Computed values

We ran N12 on an Al-for-Ge substitution in Rh3Ge2 in P-3m1 (1/12 substitution) (remark: doubtful) and found that its density of states within about 0.4 eV of the Fermi energy is 0.346 states/eV per atom. When a neutral Si antisite on the Sn site (site 1 of 7) in ordered Sn0.4375Si0.0625Ge0.5 in P1 (32-site supercell, all Δμ = 0 relative to the elemental phases) is calculated with AM05 (remark: doubtful: it includes the strain energy of another functional's geometry), the formation enthalpy is 0.34 eV. We ran r2SCAN meta-GGA on Rb2RuCl4Br2(100) in I4/mmm (thickness t = 7.1 Å) (remark: doubtful: the reference from which the result counts may be unsound) and found that its surface energy is 0.11 J m⁻². When TiIr2RhAl4(11-20) in R-3m (thickness t = 6.4 Å) is calculated with HSE06 hybrid DFT (remark: not the ground state; doubtful: it includes the strain energy of another functional's geometry), the surface energy is 1.81 J m⁻². We ran r²SCAN+SOC on the (001) surface of La2Pd2Au3 in C2/m (13.4 Å film) and found that its density of states within about 0.2 eV of the Fermi energy is 0.517 states/eV per atom. We ran DFT-LDA on V3MoB4 in Pm (remark: doubtful: it includes the strain energy of another functional's geometry) and found that its E_f is -0.80 eV atom⁻¹. When ordered In0.75Ga0.25Te0.75S0.25 in Cm is calculated with HSE06+D3(BJ), the computed band gap is 0.60 eV. When a neutral Bi interstitial in PbBi2Po4 in R-3m (28-atom cell) is calculated with r²SCAN+rVV10, the maximum host-atom displacement Δr_max is 0.371 angstrom. When a Se-for-Te substitution (next to 3 Cr and 1 Mn) in Cr3Mn3Te8 in R-3m (1/16 substitution) is calculated with PET-OMat-S (machine-learned potential), the substitution energy E_sub is -0.44 eV. When a neutral Zr vacancy (site 2 of 3) in Zr3Ta2AlC2 in P3m1 (32-atom cell) is calculated with r²SCAN+rVV10+SOC, the density of states within about 0.4 eV of the Fermi energy is 0.654 states/eV per atom. When Al substituting for Ge (site 1 of 5) in Ti4GaGe7 in C2 (1 in 28) is calculated with HSE06 hybrid DFT, the substitution energy E_sub is 0.03 eV. We ran r²SCAN+rVV10 on CoNiInSb in Pmma and found that its E_f is -0.05 eV atom⁻¹.